formula & space group & case & functional & calculated bandgap [eV] & experimental value \\
\hline
ZrTa$_{3}$C$_{4}$ & Pmmm, no. 47 & - & MS2 & 0.00 & - \\
zincblende aluminum phosphide & F-43m, no. 216 & +2.4% uniaxial strain along [001] & r²SCAN+D4 & 1.81 & unstrained AlP (F-43m): band gap = 2.45 eV (300 K, indirect) \\